| Formula | System | Method | Remark | Ground-state IAO charge of Hf [e] |
|---|---|---|---|---|
| a-HfO2/a-SiO2 stack | Hf atom (bonded to 5 O at 1.93 to 2.19 Å and 1 H at 2.32 Å; bonded to the added H; 1.4 Å into the amorphous HfO2 from the interface) at an O vacancy with added H (charge +1; at the interface) in a stack | HSE06 | one small model of the interface | 1.53 |
| HfO2 on Si(001) | Hf atom (bonded to 7 O at 2.04 to 2.36 Å; 3.1 Å from the defect's centre; 3.0 Å into the amorphous HfO2 from the interface) at an O vacancy with added 2 H (charge 0; at the interface) in a stack | HSE06 | one small model of the interface | 1.53 |